Simulation summary

Calculations on an ordered monolayer of the phosphonic acid C4H11O3P (R-PO(OH)2 → RPO3H* + ½ H2, R = butyl) on clean Mo(110) (4.77 molecules per nm², 1 per cell) with rev-vdW-DF2 yield a tail gauche bond count of 0 per cell, an avg. no. of bonds to substrate of 3 per molecule and a mean O_ads–Mo_surf bond length of 2.26 Å.

With transition-state theory on r²SCAN+rVV10, we obtain for the reaction C4H10O3P* + H2 → BuPO3H2 + H* at a full inhibitor layer of butylphosphonic acid (bound by BuPO3H2 + OH* → PC4H10O3* + H2O; 5.4 per nm²) on amorphous Al2O3 with 7.2 OH per 100 Å² of surface (1.11 nm² cell, gas at 10 Pa) (remark: this method missed its lab check on layers' densities and losses; one patch of a glass that a learned potential made; other bonds change too; the reference surface relaxed to a lower form; the slab has a lower form) an EA (Arrhenius) for volatile product desorption at 250 °C of 1.06 eV, a log10 of the prefactor of desorption of the gaseous product in s⁻¹ at 250 °C of 22.3 and a decadic logarithm of the rate constant for release of the gaseous product from the surface in s⁻¹ at 250 °C of 12.1.

Calculations on NH2 adsorption on Si(100)-2×1 with a single F on each atom of every dimer (coverage 0.85 per nm², intact) with r²SCAN+rVV10 (remark: at best metastable, as a reacted form is lower in r2SCAN+rVV10; a bond of the surface opens) yield an E_def(surface) of 1.89 eV, an E(adsorbate in adsorbed geometry) − E(relaxed free adsorbate) of 0.06 eV, an interaction energy of the deformed adsorbate and surface of -4.41 eV, a non-local van der Waals contribution to the adsorption energy of -0.13 eV, an adsorption-induced change in zero-point energy of 0.17 eV and a harmonic wavenumber of the highest-frequency adsorbate mode of 3642 1/cm.

With harmonic transition-state theory on optB88-vdW//rev-vdW-DF2, we obtain for the dissociation of adsorbed NH into adsorbed H and N on Rh(111) with 13.9 preadsorbed F atoms per nm² (1.01 nm² cell) (remark: the same calculation in rev-vdW-DF2 missed its lab check on clean surfaces' barriers) a log10 of the rate constant of the forward reaction in s⁻¹ at 200 °C of -6.9, a log10 of the rate constant of the forward reaction in s⁻¹ at 300 °C of -3.3 and a log10 of the rate constant of the forward reaction in s⁻¹ at 400 °C of -0.8.

Calculations on a substitutional B dopant in diamond (carbon) (charge -1, no free-carrier scattering, 1e20 defects/cm³, 300 K, relaxation-time approximation) with PBEsol (partly with r²SCAN force constants) + T-matrix and Boltzmann transport (remark: the same calculation in r2SCAN missed its lab check on dopants that give free carriers) yield a phonon frequency f_50 at 50% of the accumulated κph of 12 THz and a mean free path below which phonons carry 50% of the heat of 540 nm.

With r2SCAN meta-GGA, we obtain for the coherent twin boundary on (111) in lead (Fm-3m, cubic) (remark: rough) a normal displacement across the fault (positive for expansion) of 0.01 Å.

With HSE06 on r²SCAN+rVV10 geometries, we obtain for non-polar orthorhombic (Pbcn) HfO2 with Zr on 50% of the cation sites, with the dopants filling adjacent cation planes in turn, normal to the polar phase's a axis (stress-free, Hf16Zr16O64 cell) a theoretical electronic band gap (counting any defect levels) of 6.25 eV.

Calculations on the Sn_Ti substitutional defect at the (011) twin boundary in C54-type TiSi2 (one solute atom per 1.13 nm², with a the shortest axis and c the longest) with RPBE (remark: not checked against measurements; the fracture surfaces are metastable) yield a ΔW_sep per solute atom (Rice-Wang), solute at the most stable site of either fracture surface, negative for embrittlement of -3.00 eV.

Calculations on isolated Pt atom on defective free-standing ML 1T-SnS2 (one V_S, upper S sublayer) with RPBE on r²SCAN+rVV10 geometries (remark: not checked against measurements) yield an activation energy for penetration of the sheet from its lowest-energy site of 2.23 eV.

With r²SCAN+rVV10, we obtain for one Mo atom adsorbed on Ru(0001) containing 25 at.% Mo in the topmost layer (remark: the added element's arrangement is assumed) a nearest-neighbour distance to Ru at the preferred adsorption site of 2.34 Å, an adsorption height at the most stable site, measured from the clean surface's topmost atom of 1.74 Å, a Bader charge at the most stable site of 0.47 e and an adatom spin moment magnitude (Hirshfeld) at the preferred adsorption site of 0.00 Bohr magnetons.

With r²SCAN+rVV10, we obtain for the band of the O-H stretch of hydrogen-bonded OH bonded to Ga (one mode per cell) on GaN(0001) with 0.75 ML OH and 0.25 ML H2O on the top-layer Ga atoms (1.0 nm² cell) (remark: the slab has an unscreened polarization field; rough for a hydrogen-bonded group) a Morse-estimated fundamental ν01 of 3439 1/cm.

With PBE0-D3(BJ)/SMD//B3LYP-D4, we obtain for Si–O scission by HF2⁻(aq) in the Si(OH)3-OGe(OH)3 cluster representing the oxide of SiGe (3 further explicit waters, etchant at 1 mol/L, associative path) (remark: this method missed its lab check) a G_rel of the reactant complex (RC) at 25 °C, with the infinitely separated reactants set to zero of -4.8 kJ/mol, a ΔG‡(TS1) vs. separated reactants (Si–F formation + H transfer, 25 °C) of 43.3 kJ/mol, a relative free energy ΔG of the adduct IM1 at 25 °C (separated reactants taken as zero) of 18.5 kJ/mol, a relative free energy of the second transition structure (H transfer) at 25 °C, with the sum of the isolated reactants set to zero of 29.8 kJ/mol, a second-intermediate free energy referenced to the free reactants (adduct, 25 °C) of 30.5 kJ/mol and a ΔG(TS3, Si–O cleavage) vs. separated reactants at 25 °C of 33.7 kJ/mol.